Calculated properties

Crystal  Space group  System  Functional  Remark  Result
ordered Cd0.6Zn0.4Se0.4Te0.6  Imm2  under biaxial strain of -1% in the (010) plane  DFT-PBEsol  -  mean atomic volume 28.7 Å³/atom
MgHfCuZn  Imm2  -  rev-vdW-DF2  doubtful: the cell isn't fully relaxed  mean density of states in a window of roughly ±0.4 eV centred on E_F 0.367 states/eV per atom
MgHg3SSe2Te  Cm  +2.4% biaxial strain in the (100) plane  DFT (r2SCAN)  -  strain energy E_s 8.270 meV per atom; average in-plane stress (σ_xx + σ_yy)/2 (tensile > 0) 1.872 GPa
ordered Sn0.125Si0.875  Pm  -  DFT (r2SCAN)  doubtful: the gap is so narrow that the bands may be crossed or inverted  theoretical minimum direct band gap 0.268 eV